Simulation summary

Task: estimate the strained cells' levels (r2SCAN, without spin-orbit coupling) result for TiO2(B) (C2/m) (temperature: 300, bands: hse06, carriers: holes, doping: 19).
Answer: holes' deformation potential 1.8 eV

Task: estimate the hybrid DFT (HSE06) result for ordered LuI₀.₅Br₂.₅ (Fdd2) (temperature: 300).
Answer: lattice thermal conductivity in its best direction at 300 K by the Boltzmann equation in HSE06 0.83 W/(m K), mean lattice thermal conductivity with one isotope of each element at 300 K by the Boltzmann equation in HSE06 0.61 W/(m K), share of the heat-carrying phonons' scattering that is by four-phonon collisions at 300 K by the Boltzmann equation in HSE06 24.7 %, free path beyond which half of the heat is carried at 300 K by the Boltzmann equation in HSE06 14.8 nm, lattice thermal conductivity along a at 300 K by the Boltzmann equation in HSE06 0.66 W/(m K) and lattice thermal conductivity along b at 300 K by the Boltzmann equation in HSE06 0.83 W/(m K)

Q: What does DFT (r2SCAN) give for the (0001) facet of ScInS₂ (R-3m) (remark: may be polar)?
A: The surface energy is 0.5 J/m2.

Task: estimate the the Bethe-Salpeter equation (on r2SCAN's bands) result for Ca₇Ge₄Cl₂₈ (P-1).
Answer: binding energy of the lowest singlet exciton by the Bethe-Salpeter equation 1.979 eV, height of the lowest singlet exciton above the lowest triplet 858.3 meV, best-polarised oscillator strength of the first bright exciton 0.9 per nm³, total oscillator strength of the first bright exciton 0.31 per nm³, separation of the lowest singlet from the first that isn't dark 41 meV and height of the first bright exciton above the lowest singlet 93 meV

Task: estimate the DFT (r2SCAN) result for V₂Mo₃H (I-4m2).
Answer: phonon-limited resistivity at 300 K along the best direction in r2SCAN 8.87 μΩ cm, ratio of the highest to the lowest resistivity by direction in r2SCAN 2.15, phonon-limited resistivity at 77 K by Ziman's formula in r2SCAN 1.01 μΩ cm, rise of the phonon-limited resistivity with temperature at 300 K in r2SCAN 0.394 % per K, Drude lifetime of the electrons at 300 K in r2SCAN 18.6 fs and plasma energy in r2SCAN 4.94 eV

Task: estimate the r2SCAN+rVV10 result for the (103) facet of NaPrSnSe₃ (Imm2).
Answer: surface energy 0.5 J/m2

Task: estimate the hybrid DFT (HSE06) result for SrGe₂As₂ (R-3m).
Answer: calculated band gap 0.1 eV

Task: estimate the phonons at Γ and the response to a field (r2SCAN+rVV10) result for AgHgInSe₃ (C222₁) (temperature: 600, bands: hse06, carriers: electrons, doping: 19).
Answer: static permittivity, as AMSET was given it 12.5 and polar phonon's effective energy 12 meV

Task: estimate the r2SCAN+U with the gap of HSE06, with independent particles result for Li₂Mn₅O₁₀ (P-1).
Answer: film's extinction coefficient k at 365 nm 0.52 and film's refractive index n at 365 nm 2.50

Task: estimate the r2SCAN+rVV10 result for AgSi₂P₃ (Imm2).
Answer: density 3.70 g/cm³, energy above competing phases -5 meV/atom and cohesive energy 4.06 eV/atom

Task: estimate the r2SCAN with independent particles and HSE06's gap, at long wavelengths result for Cr₂O₄F (P4/n) (gap: HSE06, wavelength: 193, thickness: 500).
Answer: long-wave refractive index by independent particles 2.36 and long-wave birefringence by independent particles 0.399

Q: What does hybrid DFT (HSE06) give for Sc₂Ni₂SnTe (P-4m2)?
A: The volume is 19 Å³/atom.

Q: What does r2SCAN+rVV10 with the gap of HSE06, with independent particles give for B₈AsP (R3m)?
A: The highest principal long-wave refractive index is 2.79 and the energy of the single oscillator that stands for its dispersion is 6.8 eV.

Q: What does r2SCAN+U give for Tl₂CoMnO₆ (R3)?
A: The density-of-states mass of the electrons is 0.24 mₑ, the density-of-states mass of the holes is 2.69 mₑ, the electrons' least distance to the next band, among the states near their edge is 1.47 eV, the electron mass in the lightest direction is 0.32 mₑ, the electron mass in the heaviest direction is 0.38 mₑ and the distance from the electrons' edge to the other spin's is 0.04 eV.

Q: What does hybrid DFT (HSE06) give for TlScSe2 (R-3m)?
A: The calculated least direct gap is 2.00 eV.

Q: What does r2SCAN+U give for KLaMn₂O₆ (Fm-3m)?
A: The density is 5.84 g/cm³ and the energy above competing phases is 69 meV/atom.

Q: What does DFT-PBEsol give for NaLa₂Si₂SBr (R3m)?
A: The shear modulus is 20 GPa and the Young's modulus is 52 GPa.

Q: What does DFT-PBEsol give for W₂MoO₇F₂ (C2/m)?
A: The shear modulus is 93 GPa and the Young's modulus is 239 GPa.

Task: estimate the optB86b-vdW result for LaBi₂Te₄I (P6₃mc).
Answer: density 6.63 g/cm³ and energy above competing phases 99 meV/atom

Q: What does Meep, on r2SCAN with the gap of HSE06 give for Tl₂Nb₂O₇ (Ima2)?
A: The wire-grid extinction ratio at 248 nm is 41.2 dB and the wire-grid transmittance at 248 nm is 37 %.

Q: What does DFT (r2SCAN) give for aluminogermanate sodalite Na₄Al₃Ge₃O₁₂Br?
A: The density is 2.93 g/cm³, the energy above competing phases is -15 meV/atom and the cohesive energy is 5.10 eV/atom.

Q: What does Boltzmann equation in r2SCAN+U give for CuCo₂AuO₄ (P-6m2) (temperature: 300)?
A: The mean lattice thermal conductivity in r2SCAN+U at 300 K is 65.5 W/(m K), the lattice thermal conductivity in its worst direction at 300 K by the Boltzmann equation in r2SCAN+U is 34.84 W/(m K), the ratio of the best direction's lattice thermal conductivity to the worst's at 300 K by the Boltzmann equation in r2SCAN+U is 2.32, the mean width of the phonons, as a share of their frequency, at 300 K by the Boltzmann equation in r2SCAN+U is 1.12 % and the share of the lattice thermal conductivity that is tunnelling between modes at 300 K by the Boltzmann equation in r2SCAN+U is 0.12 %.

Task: estimate the PET-MAD, anharmonic (SCPH), at 300 K, on a structure that the potential relaxed and DFT didn't result for ScPt2In (Fm-3m) (temperature: 300).
Answer: volume at 300 K by SCPH in a learned potential 17.77 Å³ per atom

Q: What does DFT (r2SCAN) give for Sc₆WO₁₂ (R-3) (remark: without LO-TO splitting)?
A: The top optical phonon is 835 cm-1.

Q: What does DFT (r2SCAN) give for Y₂Sc₂Te₃Se₂S₂ (P-1) (temperature: 300)?
A: The lattice thermal conductivity in its best direction at 300 K by the Boltzmann equation in r2SCAN is 2.58 W/(m K), the mean lattice thermal conductivity with one isotope of each element at 300 K by the Boltzmann equation in r2SCAN is 2.00 W/(m K), the share of the heat-carrying phonons' scattering that is by four-phonon collisions at 300 K by the Boltzmann equation in r2SCAN is 11.0 %, the free path beyond which half of the heat is carried at 300 K by the Boltzmann equation in r2SCAN is 11.1 nm, the lattice thermal conductivity along a at 300 K by the Boltzmann equation in r2SCAN is 2.45 W/(m K) and the lattice thermal conductivity along b at 300 K by the Boltzmann equation in r2SCAN is 2.35 W/(m K).

Q: What does Meep, on r2SCAN with the gap of HSE06 give for Ge3SiO4Se4 (P-4)?
A: The wire-grid extinction ratio at 193 nm is 36.5 dB and the wire-grid transmittance at 193 nm is 25 %.

Task: estimate the DFT (r2SCAN) result for the (001) surface of Mg2AsI6F (P-1).
Answer: surface energy 0.0 J/m2

Task: estimate the r2SCAN+rVV10 result for the (22-1) surface of AlSbB2O6 (C2/c).
Answer: surface energy 0.6 J/m2

Q: What does DFT (r2SCAN) give for La₂YMg₂ (R-3m)?
A: The density is 4.41 g/cm³, the cohesive energy is 3.16 eV/atom and the states at Fermi level is 0.886 per eV per atom.

Q: What does r2SCAN+rVV10 give for (SF3)(BF4) (R3)?
A: The density is 1.92 g/cm³, the energy above competing phases is 31 meV/atom and the cohesive energy is 4.09 eV/atom.

Task: estimate the DFT (r2SCAN) result for Ti₄SiN₃ (P6₃/mmc).
Answer: bulk modulus 232 GPa

Q: What does r2SCAN+rVV10 give for Li₃Ti₄Pt₄In₃Sn (R3m)?
A: The volume is 16 Å³/atom.